{"compound": "ZnSO4·H2O", "space_group": "C2/c", "method": "r2SCAN+rVV10", "bulk modulus [GPa]": 66}
{"compound": "YAl3C3", "space_group": "P63/mmc", "method": "r2SCAN+rVV10", "bulk modulus [GPa]": 169}
{"compound": "Zr2GeTe", "space_group": "R3m", "method": "r2SCAN+rVV10", "bulk modulus [GPa]": 106}
{"compound": "V12CuGe3", "space_group": "Pmmm", "method": "PBEsol", "bulk modulus [GPa]": 199}